Within LAK on r²SCAN geometries, an O atom (neighbours Ga at 1.85 Å (which has 4 O), Ga at 1.88 Å (3 O), In at 2.37 Å (6 O), In at 2.62 Å (6 O); 3.55 Å from the defect) at an O vacancy holding one H (charge 0; as H on metal; the missing O was bonded to 3 Ga; nearest metals Ga at 1.7 Å, Ga at 1.9 Å, Ga at 2.2 Å, Ga at 3.0 Å and Zn at 3.4 Å) in a-InGaZnO₄ (cooling rate 3 K/ps) (remark: a learned potential made the glass; this form is never the stable one in HSE06) is found to have a Ns↑ − Ns↓ in the atom's PAW sphere of 0.006 electrons and a p-projected spin density integrated over the atomic PAW sphere of 0.063 electrons.
An H atom (neighbours Ga at 1.58 Å (which has 3 O), Ga at 1.99 Å (3 O); nearest O at 2.66 and 2.67 Å) at an O vacancy holding one H (charge 0; as H on metal; the missing O was bonded to 2 Ga and 1 Zn; nearest metals Ga at 1.7 Å, Ga at 1.9 Å, Zn at 2.6 Å, Ga at 3.0 Å and Ga at 3.2 Å) in amorphous 1:2:1 indium-gallium-zinc oxide was studied in LAK on r²SCAN geometries (remark: a learned potential made the glass; it may ionize in a larger cell; this form is never the stable one in HSE06), where its Ns↑ − Ns↓ in the atom's PAW sphere equals 0.004 electrons.
An O atom (neighbours In at 2.14 Å (which has 5 O), In at 2.23 Å (6 O), In at 2.30 Å (6 O), In at 2.33 Å (4 O); 2.84 Å from the defect) at an O vacancy with one H 3.3 Å away (charge 0; as H on metal; the missing O was bonded to 1 In and 2 Zn; the metals nearest to the vacant site are In at 2.0 Å, In at 2.0 Å, In at 2.6 Å, In at 2.7 Å and In at 3.8 Å) in amorphous In-Zn-O with In:Zn = 2:1 was studied in r2SCAN (remark: a learned potential made the glass; it may ionize in a larger cell; this form is never the stable one in HSE06), where its Ns↑ − Ns↓ in the atom's PAW sphere equals 0.006 electrons and its p-projected spin density integrated over the atomic PAW sphere equals 0.046 electrons.
Within HSE06 on r²SCAN geometries, an O atom (neighbours Zn at 1.83 Å (which has 3 O), In at 2.19 Å (6 O), In at 2.25 Å (5 O); 2.84 Å from the defect) at an O vacancy (charge +1; the missing O was bonded to 2 In, 1 Ga and 1 Zn; nearest metals Zn at 1.9 Å, Ga at 2.0 Å, In at 2.5 Å, In at 2.7 Å and Ga at 3.2 Å) in amorphous 4:1:1 indium-gallium-zinc oxide (remark: a learned potential made the glass; the structure isn't a minimum in HSE06; this form is never the stable one in HSE06) is found to have a Ns↑ − Ns↓ in the atom's PAW sphere of 0.003 electrons and a p-projected spin density integrated over the atomic PAW sphere of 0.057 electrons.
Within LAK on r²SCAN geometries, a Zn atom (neighbours O at 1.88, 1.98 and 2.27 Å; nearest metal Zn at 2.66 Å; 2.97 Å from the defect) with the most spin in its sphere at an O vacancy holding one H (charge 0; as H on metal; the missing O was bonded to 1 Ga and 3 Zn; nearest metals Zn at 1.9 Å, Zn at 2.1 Å, Ga at 2.1 Å, Zn at 3.0 Å and Ga at 3.3 Å) in amorphous Ga-Zn oxide (Ga:Zn = 1:1) (remark: a learned potential made the glass; the structure isn't a minimum in HSE06; it may ionize in a larger cell; this form is never the stable one in HSE06) is found to have a Ns↑ − Ns↓ in the atom's PAW sphere of 0.137 electrons, a p-projected spin density integrated over the atomic PAW sphere of 0.063 electrons and a d component of the site-projected spin magnetisation (PAW sphere) of -0.015 electrons.
Within LAK on r²SCAN geometries, a Ga atom (neighbours O at 1.83, 1.83, 1.86 and 1.87 Å; nearest metal In at 2.97 Å; 3.98 Å from the defect) at an O vacancy holding one H (charge 0; as H on metal; the missing O was bonded to 1 In and 2 Ga; nearest metals Ga at 1.7 Å, In at 2.2 Å, Ga at 2.9 Å, Ga at 3.2 Å and Ga at 3.6 Å) in amorphous In-Ga-Zn oxide (In:Ga:Zn = 1:4:1) (remark: a learned potential made the glass; it may ionize in a larger cell; this form is never the stable one in HSE06) is found to have a Ns↑ − Ns↓ in the atom's PAW sphere of 0.006 electrons, a p-projected spin density integrated over the atomic PAW sphere of 0.004 electrons and a d component of the site-projected spin magnetisation (PAW sphere) of 0.000 electrons.
Within r2SCAN, an In atom (neighbours O at 2.05, 2.06, 2.12, 2.22 and 2.22 Å; nearest metal Zn at 3.11 Å; 2.44 Å from the defect) at an O vacancy with one H 2.8 Å away (charge 0; as H on metal; the missing O was bonded to 2 In and 1 Ga; the metals nearest to the vacant site are Ga at 1.8 Å, Ga at 2.3 Å, In at 2.4 Å, Zn at 2.5 Å and In at 2.9 Å) in amorphous 4:2:3 indium-gallium-zinc oxide (remark: a learned potential made the glass; it may ionize in a larger cell; this form is never the stable one in HSE06) is found to have a Ns↑ − Ns↓ in the atom's PAW sphere of -0.001 electrons, a p-projected spin density integrated over the atomic PAW sphere of -0.001 electrons and a d component of the site-projected spin magnetisation (PAW sphere) of 0.001 electrons.
Within LAK on r²SCAN geometries, an In atom (neighbours O at 2.05, 2.12, 2.12 and 2.14 Å; nearest metal Ga at 2.97 Å; 1.92 Å from the defect) at an O vacancy with one H 3.2 Å away (charge 0; as H on metal; the missing O was bonded to 2 Ga and 1 Zn; the metals nearest to the vacant site are Ga at 1.8 Å, In at 1.9 Å, Zn at 1.9 Å, Ga at 3.2 Å and Ga at 3.3 Å) in amorphous 2:1:1 indium-gallium-zinc oxide (remark: a learned potential made the glass; this form is never the stable one in HSE06) is found to have a Ns↑ − Ns↓ in the atom's PAW sphere of 0.024 electrons, a p-projected spin density integrated over the atomic PAW sphere of 0.037 electrons and a d component of the site-projected spin magnetisation (PAW sphere) of 0.015 electrons.
An H atom (neighbours Ga at 1.56 Å (which has 3 O); nearest O at 2.41 and 2.62 Å) at an O vacancy holding one H (charge 0; as H on metal; the missing O was bonded to 3 Ga; nearest metals Ga at 1.8 Å, Ga at 2.3 Å, Ga at 2.8 Å, Ga at 3.1 Å and Ga at 3.6 Å) in amorphous Ga2O3 was studied in r2SCAN (remark: a learned potential made the glass; this form is never the stable one in HSE06), where its Ns↑ − Ns↓ in the atom's PAW sphere equals 0.001 electrons.
Within LAK on r²SCAN geometries, an O atom (neighbours Ga at 1.82 Å (which has 3 O), Ga at 1.86 Å (4 O), Zn at 1.96 Å (4 O); 3.21 Å from the defect) at an O vacancy holding one H (charge 0; as H on metal; the missing O was bonded to 1 Ga and 2 Zn; nearest metals Zn at 1.8 Å, Zn at 2.1 Å, Zn at 2.7 Å, Ga at 2.7 Å and Zn at 2.8 Å) in amorphous Ga-Zn-O with Ga:Zn = 1:5 (remark: a learned potential made the glass; this form is never the stable one in HSE06) is found to have a Ns↑ − Ns↓ in the atom's PAW sphere of 0.006 electrons and a p-projected spin density integrated over the atomic PAW sphere of 0.077 electrons.
Within LAK on r²SCAN geometries, a Ga atom (neighbours O at 1.81, 1.88, 1.88 and 1.89 Å; nearest metal Ga at 2.88 Å; 2.05 Å from the defect) at an O vacancy (charge +1; the missing O was bonded to 2 Ga and 2 Zn; nearest metals Zn at 1.8 Å, Zn at 1.8 Å, Ga at 2.1 Å, Ga at 2.4 Å and Ga at 3.5 Å) in amorphous Ga-Zn oxide (Ga:Zn = 2:1) (remark: a learned potential made the glass; this form is never the stable one in HSE06) is found to have a Ns↑ − Ns↓ in the atom's PAW sphere of 0.001 electrons, a p-projected spin density integrated over the atomic PAW sphere of -0.001 electrons and a d component of the site-projected spin magnetisation (PAW sphere) of 0.005 electrons.
Within HSE06 on r²SCAN geometries, an H atom (neighbours Ga at 1.62 Å (which has 3 O), Zn at 1.82 Å (3 O); nearest O at 2.81 and 2.84 Å) at an O vacancy holding one H (charge 0; as H on metal; the missing O was bonded to 1 Ga and 3 Zn; nearest metals Ga at 1.7 Å, Zn at 2.0 Å, Zn at 2.8 Å, Zn at 3.1 Å and Ga at 3.5 Å) in amorphous Ga-Zn-O with Ga:Zn = 1:2 (remark: a learned potential made the glass; the structure isn't a minimum in HSE06; it may ionize in a larger cell; this form is never the stable one in HSE06) is found to have a Ns↑ − Ns↓ in the atom's PAW sphere of 0.001 electrons.
Within HSE06 on r²SCAN geometries, an H atom (neighbours Ga at 1.53 Å (which has 3 O); nearest O at 2.33 and 2.36 Å) at an O vacancy holding one H (charge 0; as H on metal; the missing O was bonded to 2 In and 2 Ga; nearest metals Ga at 2.0 Å, In at 2.1 Å, Ga at 2.2 Å, In at 2.2 Å and Zn at 3.4 Å) in amorphous 2:3:1 indium-gallium-zinc oxide (remark: a learned potential made the glass; it may ionize in a larger cell; this form is never the stable one in HSE06) is found to have a Ns↑ − Ns↓ in the atom's PAW sphere of 0.015 electrons.
A Zn atom (neighbours O at 1.93, 1.93 and 2.08 Å; nearest metal Zn at 2.64 Å; 1.68 Å from the defect) with the most spin in its sphere at an O vacancy with one H 2.3 Å away (charge 0; as H on metal; the missing O was bonded to 1 In and 3 Zn; the metals nearest to the vacant site are Zn at 1.7 Å, Zn at 1.8 Å, Zn at 1.8 Å, In at 2.3 Å and Ga at 3.6 Å) in amorphous 1:1:4 indium-gallium-zinc oxide was studied in LAK on r²SCAN geometries (remark: a learned potential made the glass; it may ionize in a larger cell; this form is never the stable one in HSE06), where its Ns↑ − Ns↓ in the atom's PAW sphere equals 0.049 electrons, its p-projected spin density integrated over the atomic PAW sphere equals 0.065 electrons and its d component of the site-projected spin magnetisation (PAW sphere) equals 0.011 electrons.
Within r2SCAN, a Zn atom (neighbours O at 1.87, 1.95, 1.98 and 1.99 Å; nearest metal Zn at 2.59 Å; 2.16 Å from the defect) at an O vacancy with one H 3.8 Å away (charge 0; as H on metal; the missing O was bonded to 2 In and 1 Zn; the metals nearest to the vacant site are Zn at 1.6 Å, Ga at 1.8 Å, Zn at 2.2 Å, Zn at 3.1 Å and In at 3.1 Å) in amorphous 2:1:2 indium-gallium-zinc oxide (remark: a learned potential made the glass; this form is never the stable one in HSE06) is found to have a Ns↑ − Ns↓ in the atom's PAW sphere of -0.003 electrons, a p-projected spin density integrated over the atomic PAW sphere of -0.003 electrons and a d component of the site-projected spin magnetisation (PAW sphere) of 0.003 electrons.
Within HSE06 on r²SCAN geometries, an In atom (neighbours O at 2.05, 2.06 and 2.08 Å; nearest metal In at 3.19 Å; 1.56 Å from the defect) with the most spin in its sphere at an O vacancy with one H 3.4 Å away (charge 0; as H on metal; the missing O was bonded to 3 In and 1 Ga; the metals nearest to the vacant site are In at 1.6 Å, Ga at 2.2 Å, In at 2.3 Å, In at 3.3 Å and Ga at 3.6 Å) in amorphous In-Ga-O with In:Ga = 1:1 (remark: a learned potential made the glass; this form is never the stable one in HSE06) is found to have a Ns↑ − Ns↓ in the atom's PAW sphere of 0.122 electrons, a p-projected spin density integrated over the atomic PAW sphere of 0.093 electrons and a d component of the site-projected spin magnetisation (PAW sphere) of 0.009 electrons.
An O atom (neighbours Ga at 1.79 Å (which has 3 O), Ga at 2.07 Å (5 O), In at 2.13 Å (4 O); 2.61 Å from the defect) at an O vacancy with one H 3.9 Å away (charge 0; as H on metal; the missing O was bonded to 1 In and 2 Ga; the metals nearest to the vacant site are Ga at 1.8 Å, In at 1.8 Å, Ga at 2.3 Å, In at 3.3 Å and Ga at 3.5 Å) in amorphous In-Ga-O with In:Ga = 1:5 was studied in HSE06 on r²SCAN geometries (remark: a learned potential made the glass; this form is never the stable one in HSE06), where its Ns↑ − Ns↓ in the atom's PAW sphere equals 0.002 electrons and its p-projected spin density integrated over the atomic PAW sphere equals 0.060 electrons.
An O atom (neighbours Ga at 1.82 Å (which has 4 O), Ga at 1.86 Å (3 O), Zn at 1.97 Å (4 O); 3.42 Å from the defect) at an O vacancy with one H 2.2 Å away (charge 0; as H on metal; the missing O was bonded to 2 Ga and 1 Zn; the metals nearest to the vacant site are Ga at 1.9 Å, Zn at 2.5 Å, Ga at 2.7 Å, Zn at 3.1 Å and Zn at 3.2 Å) in amorphous In-Ga-Zn oxide (In:Ga:Zn = 1:1:2) was studied in LAK on r²SCAN geometries (remark: a learned potential made the glass; this form is never the stable one in HSE06), where its Ns↑ − Ns↓ in the atom's PAW sphere equals 0.008 electrons and its p-projected spin density integrated over the atomic PAW sphere equals 0.065 electrons.
An O atom (neighbours Ga at 1.88 Å (which has 3 O), Ga at 1.96 Å (5 O), Ga at 2.13 Å (6 O), In at 2.30 Å (6 O); 3.51 Å from the defect) at an O vacancy holding one H (charge 0; as H on metal; the missing O was bonded to 1 In and 2 Ga; nearest metals Ga at 1.8 Å, Ga at 1.9 Å, In at 2.5 Å, In at 3.3 Å and Ga at 3.4 Å) in amorphous In-Ga-O with In:Ga = 1:2 was studied in LAK on r²SCAN geometries (remark: a learned potential made the glass; this form is never the stable one in HSE06), where its Ns↑ − Ns↓ in the atom's PAW sphere equals 0.006 electrons and its p-projected spin density integrated over the atomic PAW sphere equals 0.050 electrons.